With r²SCAN, we obtain for MgRuO4 [P21/c] a calculated band gap of 0.00 eV. With HSE, we obtain for C14H14O6 [P-1] a calculated band gap of 2.45 eV. Calculations on KHfH₂Cl₈ [P1̄] with HSE yield a calculated band gap of 1.94 eV. With r2SCAN+rVV10, we obtain for TlAgHg₂Cl₈ [P1̄] a calculated band gap of 0.95 eV. With HSE, we obtain for AgMn₂Cl₈ [P1̄] a calculated band gap of 1.45 eV. With HSE, we obtain for B2 NaH a calculated band gap of 1.88 eV. With HSE, we obtain for PdTi₃Te₆ [R3̄] a calculated band gap of 0.00 eV. With HSE, we obtain for Mn(N₂H₅)Cl₃·2H₂O [P2₁/c] a calculated band gap of 5.57 eV.